When the gas-phase ligand exchange SiH2Cl2 + SiH4 → 2 SiH3Cl is calculated with ωB97X-D3(BJ), the ΔS‡ (298 K, 1 bar, singlet path, vs. separated reactants) is -130.1 J/(mol K) and the ZPE correction to the singlet barrier height measured from the isolated reactants is 7.2 kJ/mol.
We ran ωB97X-D3(BJ) on the homogeneous gas reaction Nb(CH3O)5 + OH → Nb(CH3O)4(HCHO) + H2O (abstraction route) and found that its ΔS‡(298 K, 1 bar) relative to separated reactants on the doublet surface is -159.1 J/(mol K) and its ZPVE term in the enthalpy barrier for the doublet channel with respect to infinitely separated reactants is 0.3 kJ/mol.
We ran ωB97X-D3(BJ) on the gas-phase oxidative addition NbCp(CO)3 + SiH2Cl2 → Nb(SiH2Cl)CpCl(CO)3 and found that its ΔS‡ (298 K, 1 bar, singlet path, vs. separated reactants) is -193.8 J/(mol K) and its ZPE correction to the singlet barrier height measured from the isolated reactants is 5.0 kJ/mol.
When the gas-phase silylation Al(CH3)2Cl + Si2Cl6 → Al(SiCl3)(CH3)2 + SiCl4 is calculated with ωB97X-D3(BJ), the ΔS‡ (298 K, 1 bar, singlet path, vs. separated reactants) is -193.3 J/(mol K) and the ZPE correction to the singlet barrier height measured from the isolated reactants is 3.6 kJ/mol.
We ran PBE0-D3(BJ) on the gas-phase reaction Al(iPr-amd)(CH3)2 → Al(CH3)3 + CH3CH(CH3)NCNCH(CH3)CH3 (iPr-amd: N,N'-diisopropylacetamidinate) (remark: the same calculation in ωB97M-V missed its lab check on main-group barriers; the saddle lies below the separated products; a bond opens before this saddle, over an unknown barrier) and found that its entropy change on activation at 298 K and 1 bar, one step is 11 J/(mol K).
We ran ωB97X-D3(BJ) on the gas-phase protolysis RhCl3F3 + HCl → RhCl4F2 + HF (remark: a ground state's spin is unsure; a species has a lower, rearranged form) and found that its TS entropy relative to separated reactants at 298 K and 1 bar, quartet path is -128.4 J/(mol K) and its zero-point contribution to the activation enthalpy from separated reactants, quartet path is 7.1 kJ/mol.
We ran ωB97X-D3(BJ) on the gas-phase oxidative addition of NH3 to RhH(PF3)3 to form RhH2(NH2)(PF3)3 and found that its ΔS‡ (298 K, 1 bar, singlet path, vs. separated reactants) is -146.7 J/(mol K) and its ZPE correction to the singlet barrier height measured from the isolated reactants is -2.6 kJ/mol.
When the protonolysis channel of the gas-phase RuF5 + HN(CH3)2 reaction leading to Ru(N(CH3)2)F4 + HF is calculated with ωB97X-D3(BJ), the TS entropy relative to separated reactants at 298 K and 1 bar, quartet path is -172.2 J/(mol K) and the zero-point contribution to the activation enthalpy from separated reactants, quartet path is -3.7 kJ/mol.
When the protonolysis reaction BBr3(g) + HN(CH3)2(g) → BBr2N(CH3)2(g) + HBr(g) is calculated with ωB97X-D3(BJ), the ΔS‡ (298 K, 1 bar, singlet path, vs. separated reactants) is -169.7 J/(mol K) and the ZPE correction to the singlet barrier height measured from the isolated reactants is -0.3 kJ/mol.
When the gas-phase oxidative addition PtCl2(CO) + Cl2 → PtCl4(CO) is calculated with ωB97X-D3(BJ) (remark: spin-contaminated), the ΔS‡ (298 K, 1 bar, singlet path, vs. separated reactants) is -156.8 J/(mol K) and the ZPE correction to the singlet barrier height measured from the isolated reactants is 2.2 kJ/mol.
We ran ωB97X-D3(BJ) on the protonolysis reaction PtF6(g) + HCOOH(g) → Pt(HCOO)F5(g) + HF(g) and found that its transition-state entropy relative to the separated reactants at 298 K and 1 bar for the triplet pathway is -122.7 J/(mol K) and its vibrational zero-point energy of the triplet transition state relative to that of the isolated reactants is -10.2 kJ/mol.
When the bimolecular gas-phase exchange RuOF4 + AlH(CH3)2 → RuH(O)F3 + Al(CH3)2F is calculated with ωB97X-D3(BJ), the ΔS‡ (298 K, 1 bar, singlet path, vs. separated reactants) is -171.0 J/(mol K) and the ZPE correction to the singlet barrier height measured from the isolated reactants is 4.5 kJ/mol.